Simulation summary

aqueous conversion of [B(HO2)(OH)3]⁻ (tetrahedral, singlet, ligand bound by 1 O, protonated at O) to [B(O2)(OH)2]⁻ (tetrahedral, singlet, ligand bound by 2 O), balanced by liquid water; ligand, in any protonation state: peroxide
functional: PBE0-D3(BJ)/SMD//B3LYP-D4 with no outer waters
remark: not checked against measurements
standard Gibbs energy change at 25 °C: 13.5 kJ/mol

amorphous multicomponent oxide with In, Ga and Zn cations in a mole ratio of 1:2:1, Zn atom (bonded to 4 O; 2.72 Å from the defect) at an O vacancy holding two H (charge 0; as two H on metals; the missing O was bonded to 3 In; nearest metals In at 2.1 Å, In at 2.1 Å, In at 2.1 Å, Ga at 3.2 Å and Zn at 3.7 Å)
functional: r2SCAN
remark: such values missed their lab check; a learned potential made the glass
quadrupole coupling C_Q of ⁶⁷Zn: -24.3 MHz
field-gradient asymmetry η: 0.51

hafnium oxide (HfO<sub>2</sub>) [Pca2<sub>1</sub>, No. 29], Ar interstitial, most stable configuration on the diffusion path
functional: r2SCAN
remark: not checked against measurements
lowest principal value of the elastic dipole (positive if it expands the crystal) (charge 0): 17.7 eV
middle principal value of the elastic dipole (positive if it expands the crystal) (charge 0): 24.6 eV
highest principal value of the elastic dipole (positive if it expands the crystal) (charge 0): 35.1 eV

an O vacancy near the interface of amorphous SiO2 on amorphous InGaZnO4, 0.7 Å into the amorphous InGaZnO4 from interface 2, total charge +2, reaction: H in the O vacancy + H on a nearby anion → the vacancy + H2
functional: HSE06
remark: one path at one site in one model; may include a change elsewhere in the stack; not checked against measurements
forward barrier: 1.72 eV
reverse barrier: 0.58 eV
reaction energy (final less initial state): 1.14 eV